Simulation summary

crystal; symmetry; system; theory; remark; result
B2 VMn; -; Mn-site Mo, Mo doping level: 12.5%; DFT-PBE; -; "density of states within about 0.4 eV of the Fermi energy 0.559 states/eV per atom; degree of spin polarisation around E_F -12.14 %; net μ_spin per cell 0.706 μ_B"
rock-salt HfC; Fm-3m; -; DFT-PBEsol; -; density of states within about 0.4 eV of the Fermi energy 0.145 states/eV per atom
RuCu₂Al₆; #65; Al-site Pb (next to 2 Cu and 2 Ru), Pb doping level: 4.17%; DFT-PBEsol; -; density of states within about 0.4 eV of the Fermi energy 0.433 states/eV per atom
GaAl₅; #12; neutral Al-on-Ga antisite defect, 36-atom supercell; DFT (LDA); -; density of states within about 0.4 eV of the Fermi energy 0.407 states/eV per atom
HfTi₂N₃; #139; neutral vacant N site (next to 4 Hf and 2 Ti), 30-atom supercell; DFT-r2SCAN; -; density of states within about 0.4 eV of the Fermi energy 0.389 states/eV per atom
TiNbGe₂; #38; Ti-site Ag, Ag doping level: 25%; DFT-r2SCAN; -; density of states within about 0.4 eV of the Fermi energy 0.564 states/eV per atom
MoWPt₄NiSi₅; #6; -; DFT-r2SCAN; -; "density of states within about 0.4 eV of the Fermi energy 0.405 states/eV per atom; alloy formation enthalpy from the Pm parent compounds Mo₂Pt₄NiSi₅ and W₂Pt₄NiSi₅ -4.084 meV atom⁻¹"
ordered Ta₀.₅Nb₀.₅Mo₂P₃; #8; P-site S (site 2 of 3), sublattice concentration 1/12; DFT-r2SCAN; -; density of states within about 0.4 eV of the Fermi energy 0.438 states/eV per atom
Sn₅C₃; #215; Sn-site Ga (4-fold site), sublattice concentration 1/20; SCAN; doubtful; density of states within about 0.4 eV of the Fermi energy 0.285 states/eV per atom
WRe₃O₁₂; #25; -; r²SCAN+rVV10; doubtful; density of states within about 0.4 eV of the Fermi energy 0.275 states/eV per atom
Zr4Al2CN; P-3m1; neutral Zr vacancy (next to 3 C), 32-atom cell; DFT-PBE; -; density of states within about 0.4 eV of the Fermi energy 0.516 states/eV per atom
Mg₂AgAu; #123; -; DFT-r2SCAN; -; density of states within about 0.4 eV of the Fermi energy 0.274 states/eV per atom
ordered ZrAs₁.₅P₀.₅; #6; Zr-site Hf (site 4 of 4), Hf doping level: 25%; DFT-PBE; -; density of states within about 0.4 eV of the Fermi energy 0.185 states/eV per atom
SrCuO₂; #63; neutral vacant O site (6-fold site), 32-atom supercell; DFT-PBE; -; density of states within about 0.4 eV of the Fermi energy 0.220 states/eV per atom
ordered Zr₀.₅Ti₀.₅GeSi; #5; -; DFT-PBE; -; density of states within about 0.4 eV of the Fermi energy 0.364 states/eV per atom
ordered NbAs₀.₂₅P₀.₇₅; #5; neutral vacant As site, 32-atom supercell; r²SCAN+D3(BJ); -; density of states within about 0.4 eV of the Fermi energy 0.352 states/eV per atom
Si₃C; #115; neutral vacant C site, 32-atom supercell; GFN1-xTB (tight binding); -; density of states within about 0.4 eV of the Fermi energy 0.268 states/eV per atom
Ti₃Mo₃Al₂C₄; #156; -; DFT-r2SCAN; -; density of states within about 0.4 eV of the Fermi energy 0.398 states/eV per atom
CoNiSi₄; #123; Co-site Ru, sublattice concentration 1/4; DFT-PBEsol; -; density of states within about 0.4 eV of the Fermi energy 0.237 states/eV per atom
TiMo₃CN₃; #156; -; DFT-PBE; -; density of states within about 0.4 eV of the Fermi energy 0.459 states/eV per atom
SrAg₂AlSb; #107; Sr-site La, sublattice concentration 1/5; DFT-r2SCAN; -; density of states within about 0.4 eV of the Fermi energy 0.265 states/eV per atom
TiRuO₄; #65; -; DFT-PBE; -; "density of states within about 0.4 eV of the Fermi energy 0.534 states/eV per atom; degree of spin polarisation around E_F -38.38 %"
Pt; Fm-3m; Ni substituting for Pt, 6.25% Ni; DFT-r2SCAN; -; density of states within about 0.4 eV of the Fermi energy 1.535 states/eV per atom
AgCu₄Al₅; #8; neutral Al-on-Cu antisite defect (next to 7 Al and 4 Cu), 30-atom supercell; DFT-PBE; -; density of states within about 0.4 eV of the Fermi energy 0.231 states/eV per atom
B2 ScAg; -; Sc-site Ta, sublattice concentration 1/16; DFT-PBE; -; density of states within about 0.4 eV of the Fermi energy 1.053 states/eV per atom
NbMoCN; #156; neutral N-on-C antisite defect, 36-atom supercell; DFT-PBE; -; density of states within about 0.4 eV of the Fermi energy 0.355 states/eV per atom
MnCuAl₄; #97; -; DFT-PBE; -; "density of states within about 0.4 eV of the Fermi energy 0.417 states/eV per atom; degree of spin polarisation around E_F 36.10 %; highest spin moment of any atom 1.209 μ_B"
Ba2HgBi2; Ibam; -; DFT-PBEsol; -; density of states within about 0.4 eV of the Fermi energy 0.261 states/eV per atom
ordered W₀.₅Mo₀.₅N; #164; W-site vanadium, sublattice concentration 1/9; DFT-r2SCAN; -; density of states within about 0.4 eV of the Fermi energy 0.452 states/eV per atom
WVS2Se2; P3m1; neutral Se vacancy (next to 3 W), 24-atom cell; DFT-PBE; -; "density of states within about 0.4 eV of the Fermi energy 0.300 states/eV per atom; degree of spin polarisation around E_F -26.08 %; net μ_spin per cell 3.297 μ_B; highest spin moment of any atom 1.001 μ_B"
MoVS₄; #164; -; PBE+D3(BJ); -; "density of states within about 0.4 eV of the Fermi energy 0.279 states/eV per atom; degree of spin polarisation around E_F -17.72 %; highest spin moment of any atom 0.617 μ_B"
Si4GeC3; P-43m; -; DFT (LDA); doubtful; density of states within about 0.4 eV of the Fermi energy 0.109 states/eV per atom